HSE predicts that Ba1 O2 Ra1 [No. 164] has a computed bandgap energy of 3.14 eV.
r²SCAN gives Ba1 S2 Y1 [No. 227] a surface energy γ of the lowest-energy face in its most stable termination of 0.52 J/m2 and a work function Φ for the most stable facet and termination of 1.71 eV.
r2SCAN+rVV10 gives YCuOSe [R-3m] a D_calc of 6.22 g cm⁻³, a formation energy with respect to competing phases of 46 meV per atom and a cohesive energy E_c of 5.67 eV/atom.
VASP (r2SCAN) with the Fermi model gives 20 nm P-doped Si (5×10²⁰ cm⁻³) on Ga-doped Si (3×10¹⁸ cm⁻³) after annealing at 1250 °C for 0.0043 s a drive-in of 15.3 nm, a sheet rho of 192 Ω/sq, a junction abruptness of 1.63 nm/decade and an electrically active impurity concentration at the surface of 32.3 10¹⁹ cm⁻³.
BEEF-vdW against the same mixture predicts that BaSrAl6 [Pmm2] (compare: mixture) has a reaction energy for formation from competing phases with the BEEF-vdW functional of 28 meV per atom.
r²SCAN gives Ba2RhTaO6 [P4/mmm] a D_calc of 8.10 g cm⁻³, a formation energy with respect to competing phases of 87 meV per atom and a cohesive energy E_c of 6.12 eV/atom.
HSE (25% exact exchange in Si, 33% in Ge) defect energies in mass action gives Ge with 40% Si, doped with 10^20 cm⁻³ Ga, grown at 900 °C a log10 of the hole concentration in cm⁻³ of 20.00, a log10 of the solubility limit in cm⁻³ of 20.40 and a dopant supersaturation of -0.227 eV.
GGA-PBE predicts that the (111) surface of B2 CoAl [Pm-3m] (no spin) has a work function Φ of 4.57 eV.